{"formula": "K4Cl2IBr", "sg": "P2/m", "case": "3 + 3 superlattice", "xc": "LDA", "ΔE_f [eV atom⁻¹]": -2.0}
{"formula": "In2Al2AsP2Sb", "sg": "Pm, monoclinic", "xc": "LDA", "remark": "doubtful: it includes the strain energy of another functional's geometry", "ΔE_f [eV atom⁻¹]": -0.3}
{"formula": "BaCaAl4Pb2Si2", "sg": "P3m1, trigonal", "case": "(1,1) superlattice", "xc": "r²SCAN", "remark": "doubtful: it includes the strain energy of another functional's geometry", "ΔE_f [eV atom⁻¹]": -0.2}
{"formula": "Ba2ZrSnO6", "sg": "P4/mmm", "xc": "GGA-PBE", "ΔE_f [eV atom⁻¹]": -2.8}
{"formula": "YRhAs", "sg": "I41md, tetragonal", "xc": "LAK", "remark": "doubtful: it includes the strain energy of another functional's geometry", "ΔE_f [eV atom⁻¹]": -1.1}
{"formula": "Mn2Ni2SeSTe2", "sg": "P3m1, trigonal", "case": "(1,1) superlattice", "xc": "GGA-PBE", "remark": "doubtful", "ΔE_f [eV atom⁻¹]": -0.2}
{"formula": "InAl2As2P", "sg": "P3m1, trigonal", "xc": "PET-OMat-S (machine-learned potential)", "ΔE_f [eV atom⁻¹]": -0.4}
{"formula": "WVS2Te2", "sg": "P3m1, trigonal", "xc": "LDA", "ΔE_f [eV atom⁻¹]": -0.6}